Simulation summary

Compound, Space group, Case, Method, Remark, Result
cubic Y2O3, Ia-3, "Zr on Y's site next to a vacancy of Y, charge -2, on the Y site with 6 O at 2.28 Å and the Y site with 6 O at 2.25 to 2.33 Å, atom: Zr with 6 O at 1.99 to 2.29 Å, part of the defect", r2SCAN ΔSCF, "such values missed their lab check, which had only other elements", Zr 3d core-level binding energy shift relative to substitutional Zr on the Y site in charge state +1 -1.08 eV; initial-state contribution to the Zr 3d core-level shift relative to substitutional Zr on the Y site in charge state +1 -1.10 eV; final-state contribution to the Zr 3d core-level shift relative to Zr on the Y site in charge state +1 0.02 eV
gaseous CoI(CO)3, -, name: tricarbonyliodocobalt, CCSD(T)//ωB97X-D3(BJ), not checked against measurements; a large triples correction; a ground state's spin is unsure; spin-contaminated, adiabatic electron affinity EA_ad 2.39 eV
the reaction Ru(cymene)(tmm)* → Ru(CH2C(CH)CH2)(cymene)* + H* on Ru(0001) precovered with 7.5 CO per nm², -, "1.59 nm² cell, cymene: p-cymene, tmm: trimethylenemethane", harmonic transition-state theory on optB88-vdW//rev-vdW-DF2, "the same calculation in rev-vdW-DF2 missed its lab check on clean surfaces' barriers; a lower path may have been missed; any barrier to entering the layer is left out; may be too fast, as any rise to the separated fragments isn't counted", log10 of the unblocked reaction probability per gas-surface encounter at 300 °C (no blocking by the layer) 0.0
o-HfO2, Pca21, "substitutional Sc impurity at the Hf site, charge +1, spin 1, about C1 symmetry, nucleus: Sc with 7 O at 2.08 to 2.28 Å, part of the defect, 2.15 Å from the atom with the most spin", DD-PBE0 on HSE06 geometries, "not checked against measurements; a lower, rearranged state exists; the electron may be partly the host's own; the sign means little, as η is near 1", nuclear quadrupole coupling constant of ⁴⁵Sc -14.5 MHz
unsupported 8-cation-layer Hf0.5Zr0.5O2 (100) slab cleaved from the tetragonal P42/nmc phase, -, "orientation referred to a 3.6 Å × 3.6 Å × 5.2 Å cell, cation planes alternately Hf and Zr, peroxide formed by adding 1 O per 37 Å² to each face", r2SCAN+rVV10, not checked against measurements, parent-crystal ΔE vs. bulk monoclinic (P21/c) 94.5 meV per cation
[Cr(C3H2O4)(H2O)4]^+ + C3H2O4^2- = [Cr(C3H2O4)2(H2O)2]^- + 2 H2O (aqueous), -, "ligand, in any protonation state: malonate", PBE0-D3(BJ)/SMD//B3LYP-D4 with no outer waters, the same calculation in ωB97M-V/SMD missed its lab check; the method's mean absolute error on like measurements is 10.0 log units, common logarithm of the equilibrium binding constant at 25 °C 20.6
amorphous In-Zn-O with In:Zn = 5:1, -, "O atom (bonded to 2 In and 2 Zn; 3.12 Å from the defect) at an O vacancy holding one H (charge -1; as H on metal; the missing O was bonded to 4 In; nearest metals In at 1.9 Å, In at 2.0 Å, In at 2.3 Å, In at 2.9 Å and Zn at 3.7 Å)", HSE06 on r2SCAN geometries, "such values missed their lab check; a learned potential made the glass; it may ionize in a larger cell; metals trap two of the electrons, and in HSE06 such forms are almost never as stable as charge +1", ¹⁷O NMR quadrupolar coupling parameter C_Q 2.25 MHz
net deposition reaction WCl5 (g) + 5⁄2 HCOOH (g) -> W (s) + 5⁄2 CO2 (g) + 5 HCl (g), -, -, ωB97M(2) with measured sublimation enthalpies, the same calculation in ωB97M-V missed its lab check, reaction enthalpy at 298 K -0.13 eV
"OH- and H-passivated Si(100)-2×1 (one of each per dimer, OH lining one side of the row and H the other)", -, "N atom (in C6H19AlN3; bonded to 2 C and Al; accepting an H bond from O) of reacted Al(NMe2)3 (turned into C6H19AlN3 (with H from the slab, on O)), adsorbate coverage of 0.85 per nm²", r2SCAN on r2SCAN+rVV10 geometries, "the surface is metastable, as it has a lower form; other products may be lower", "ground-state Bader charge of N -1.48 e; net Bader charge of the core-ionized nitrogen atom, core-hole charge included -1.30 e; gain in QTAIM electron population of the adsorbate due to the core hole (exaggerates the charge transfer) 0.13"
IrO2, P42/mnm, Fe diffusing interstitially, r2SCAN, -, Bader charge on Fe at the saddle point 1.46 e; local magnetic moment on Fe in the transition state 3.54 Bohr magnetons; transition-state relaxation volume 10.6 Å^3; d_min(Fe-O) at the TS 1.91 Å; d_min(Fe-Ir) at the TS 2.42 Å
ordered Ga0.5Al0.5Sb, P-4m2, "substitutional Pb impurity at the Ga site, ordered alloy, under the most favorable growth conditions for the defect, Δμ_Pb = -0.07 eV and Δμ_Ga = -0.41 eV relative to the elemental phases", r2SCAN+rVV10 with HSE06 band edges, not checked against measurements, formation energy at the VBM for charge state +1 0.24 eV; formation energy at the VBM for charge state -1 2.27 eV; formation energy ΔE_f with the Fermi level at the center of the bandgap 0.79 eV
H/InN(0001), -, "reaction Ga(CH3)3(g) + H* → Ga(CH3)2* + CH4(g) (exchange with a surface group; the molecule's C atom bonds to the surface group's H atom, and the rest of the molecule stays on the surface) at a surface In atom, 3/4 ML H, 1.30 nm² supercell", r2SCAN+rVV10, not checked against measurements; the barrier may be largely the molecule's release from another site, "ΔE‡ (from the adsorbed state) 1.20 eV; relative energy of the transition state (zero = separated reactants) 0.13 eV; E_b,rev referenced to the adsorbed products 1.87 eV"
the aqueous cleavage of the Si-N bond of Si(NH2)2F-NHSiH3 (a cluster model of silicon nitride) by HF2⁻ with NH4⁺, -, "3 further explicit waters, etchant at 1 mol/L, its parts already together, associative path", ωB97M-V/C-PCM//B3LYP-D4, "this method missed its lab check; in ωB97M-V/SMD it lies below a neighboring minimum, so is no barrier from that side", Gibbs free energy change at 25 °C from the separated reactants to transition state 1 (Si-F bond-forming step) 37.6 kJ mol⁻¹
ordered GeSe0.25S0.75, P-1, "substitutional W impurity at the Ge site, alloy with ordered site occupancy, 2i crystallographic site with 3 adjacent sulfur atoms, 2.44 Å away on average", r2SCAN+rVV10, -, "Q_Bader(W), q = +1 1.33 e; Q_Bader(W), q = 0 1.17 e; Q_Bader(W), q = -1 1.04 e; Q_Bader(W), q = -2 0.94 e"
O on C's site with added H near the interface of nitrided SiO2 on the polar faces of 4H-SiC, -, "d = 0.9 Å into 4H-SiC, interface 1, 4H-SiC (0001) (Si face)/nitrided SiO2", HISS, one site in one model; not checked against measurements, "energy of the passivation reaction with atoms taken from or returned to H2 molecules, for a Fermi level in the middle of the 4H-SiC band gap (negative when exothermic) -0.19 eV"
amorphous In-Zn-O with In:Zn = 1:2, -, "O atom (bonded to 2 In and 2 Zn; 3.11 Å from the defect) at an O vacancy (charge +2; the missing O was bonded to 2 In and 1 Zn; nearest metals In at 2.1 Å, Zn at 2.2 Å, In at 2.3 Å, Zn at 2.6 Å and Zn at 3.2 Å)", LAK on r2SCAN geometries, such values missed their lab check; a learned potential made the glass, ¹⁷O NMR quadrupolar coupling parameter C_Q -2.95 MHz
hafnon (HfSiO4), -, "complex of H at an interstitial site and a substitutional Ti impurity at the Hf site, most stable geometry for each charge state", HSE06, not checked against measurements, "relaxation volume at charge +1, Fermi level at the top of the valence band -4.3 Å^3; relaxation volume for q = +1, E_F at the CBM -0.3 Å^3; dΔE_f/dε for (001) in-plane biaxial strain (positive in tension), q = +1, ε_F = 0 at the VBM 88 meV/%; lowest slope of formation energy vs. tensile strain among defect orientations, uniaxial stress along [100], charge +1, Fermi level at the valence band maximum -2 meV/%; upper limit over orientations of the formation energy vs. tensile strain slope, uniaxial stress along [100], charge +1, Fermi energy at the valence band edge 86 meV/%"
"Hf0.5Zr0.5O2 (polar orthorhombic, No. 29) doped with Ba and W on 6.25% and 6.25% of the cation sites respectively", -, "fully relaxed, single Hf14Zr14Ba2W2O64 SQS", r2SCAN, -, "one third of the trace of the static dielectric tensor at fixed strain 31.5; static dielectric constant along the long a axis at fixed strain 23.5; ε_22^S (static) 35.6; κ along the polar axis c (static, fixed strain) 35.6"
GaN (space group P63mc) doped with 1.2×10²¹ cm⁻³ As (2.78% of the N sublattice), -, "non-SOC calculation, ordered array of neutral impurities, host at its undoped r2SCAN lattice constants", HSE06 on r2SCAN geometries, not checked against measurements, ΔE_C on doping (host-core aligned) 0.058 eV; unfolded spectral weight of the conduction band minimum 95 %; arsenic character of the conduction band edge 0.9 %
a parallel bilayer of H-WTe2 on SnS2 in AbC AbA stacking, -, "sites lettered from the bottom, anions in capitals, strained to a common lattice", rev-vdW-DF2, "not checked against measurements; rough, as the gap is nearly or fully closed; sensitive to the choice of valence shells", interlayer spacing d (between the facing atomic planes) 3.158 Å
"hydroxylated monoclinic ZrO2(-111), with 4.5 bridging OH per nm²", -, "F atom (bonded to C, and to Zr of the surface) of intact adsorbed CHF3, coverage 0.75 per nm²", r2SCAN on r2SCAN+rVV10 geometries, -, "ground-state Bader charge of F -0.69 e; net Bader charge of the core-ionized fluorine atom, core-hole charge included 0.04 e; gain in QTAIM electron population of the adsorbate due to the core hole (exaggerates the charge transfer) 0.09"
"unpassivated θ-TaN(0001), Ta-terminated", -, "ordered monolayer of the phosphonic acid C4H11O3P (R-PO(OH)2 → RPO3H* + ½ H2, R = butyl), molecules packed at 3.36 per nm², 1 to a cell", optB88-vdW on rev-vdW-DF2 geometries, "not checked against measurements; the uncoated surface has a lower, rebuilt form; a packing that reacted further is lower, so the layer may not last", "per-molecule reaction energy ΔE_r (from the uncoated surface and gaseous reactant, ΔE_r < 0 favorable) -3.47 eV"
"In-Ga-Zn oxide (amorphous, 1:1:2 metal atomic ratio)", -, "O atom (bonded to 1 Ga and 2 Zn; 3.03 Å from the defect) at an O vacancy holding one H (charge +1; as H on metal; the missing O was bonded to 1 In, 1 Ga and 2 Zn; nearest metals Ga at 1.8 Å, Zn at 2.2 Å, In at 2.5 Å, Zn at 2.9 Å and Ga at 3.2 Å)", LAK on r2SCAN geometries, such values missed their lab check; a learned potential made the glass, ¹⁷O NMR quadrupolar coupling parameter C_Q 3.94 MHz
gaseous TaFCl4, -, name: tetrachlorofluorotantalum, binary-encounter-Bethe (BEB) theory on G0W0 levels//ωB97X-D3(BJ), not checked against measurements, total electron-impact ionization cross section at the peak 18.1 Å²; electron energy at the ionization cross section maximum 75 eV
hydroxylated α-Al2O3(0001) slab carrying 15.3 bridging OH groups per square nanometer of surface, -, "Al atom (in C3H8AlO2; bonded to 2 O, and to 3 O of the surface) of the adsorbed product of the step O-AlMe(OiPr)* + H2O → O-Al(OH)(OiPr)* + CH4 (earlier: AlMe2(OiPr) monomer binds at O-H and loses Me as CH4), adsorbate coverage of 0.73 per nm²", PBEsol ΔSCF on r2SCAN+rVV10 geometries, "its lab check passed, but had no case like this; the product may have lower forms", Al 2p3/2 CLS relative to the substrate component 0.38 eV
cubic SrTiO3, -, W at an interstitial site, r2SCAN, -, "Q_Bader(W), q = +3 2.11 e"
amorphous GeO2, -, "reaction Ge-O + CH3OH → Ge-OCH3 + H-O of one molecule with one Ge-O bond, at one 1.76 Å bond picked as typical, with the attacked Ge bonded to 4 O, and the leaving O to 2 Ge at an angle of 126° to the bond", r2SCAN on r2SCAN+rVV10 geometries, not checked against measurements; a learned potential made the glass, reactant complex energy with respect to the isolated molecule and the empty glass -0.32 eV
N on O's site near the interface of amorphous HfO2 on amorphous InGa3Zn2O8, -, "5.5 Å into the amorphous HfO2 from interface 1, at a site bonded to 4 Hf", HSE06, one site in one model; includes a wider rearrangement of the stack; not converged with the cell's size; this method missed its lab check, vertical CTL (+5 → +4) referenced to the VBM of a-InGa3Zn2O8 3.59 eV; reorganisation energy released in charge state +4 after vertical charge transition from +5 1.54 eV; vertical CTL (+4 → +5) referenced to the VBM of a-InGa3Zn2O8 0.65 eV; reorganisation energy released in charge state +5 after vertical charge transition from +4 1.39 eV; ΔQ (+5/+4) 4.7 amu^½ Å
reaction PtCl2(CO)2* → PtCl2(CO)* + CO* on Si-terminated PtSi(011) (axes b < a < c) precovered with 2.5 H per nm², -, surface cell area 1.58 nm², r2SCAN+rVV10//rev-vdW-DF2, "the same calculation in rev-vdW-DF2 missed its lab check on clean surfaces' barriers; a pose with a barely broken bond is lower; an adsorbed state may be short-lived; it may split as it lands; a lower path, on which other bonds change too, may exist", E_a from the adsorbed reactant 0.37 eV
amorphous Ga-Zn-O with Ga:Zn = 1:2, -, "O atom (neighbours Ga at 1.80 Å (which has 4 O), Ga at 1.84 Å (5 O), Zn at 2.01 Å (4 O)), undefected host, quenched structure no. 4", r2SCAN ΔSCF, not checked against measurements; a learned potential made the glass, "E_B(O 1s) − ⟨E_B(O 1s, defect-free film)⟩ -0.49 eV"
In(CH3)3···(CH3)3CNH2 reactant complex on the gas-phase protonolysis pathway to In((CH3)3CNH)(CH3)2 + CH4, -, multiplicity: singlet, ωB97M-V//ωB97X-D3(BJ), not checked against measurements, "enthalpy minus the summed enthalpies of the isolated reactants, all at 298 K -75.2 kJ mol⁻¹"
otherwise H-terminated Ge(001)-(2×1), -, "reaction PHC(CH3)3* → PH2* + CH2C(CH3)2(g) (β-hydride elimination; the group's β H atom goes to the P atom that bore the alkyl) at the two atoms of one dimer (Ge-PHC(CH3)3 and Ge-H), 2.56 nm² surface cell", transition-state theory on HSE06-D3(BJ)//r2SCAN+rVV10, not checked against measurements; a lower path may exist; its electronic state is in doubt, log10 of the rate constant in s⁻¹ at 300 °C -8.4; log10 of the rate constant in s⁻¹ at 400 °C -4.9; log10 of the rate constant in s⁻¹ at 500 °C -2.3